formula	case	theory	remark	result
Si diffusion along the Σ5 (310)[001] symmetric tilt grain boundary in fcc Rh	-	DFT (r2SCAN)	this method missed its lab check	Si_Rh–V_Rh pair migration barrier along [001] 0.84 eV; Si_Rh–V_Rh pair migration barrier along [1-30] 0.95 eV
diffusive transport of silicon along the Rh(111)/TiN(111) coincidence interface (TiN terminated by Ti)	16:13 lattice match, 13.9° rotation, strains of -0.4% and -0.4% in TiN	DFT-PBEsol	the same calculation in r2SCAN missed its lab check; an idealized interface	Si_Rh–V_Rh pair migration barrier along [-101] 1.63 eV; Si_Rh–V_Rh pair migration barrier along [1-21] 1.63 eV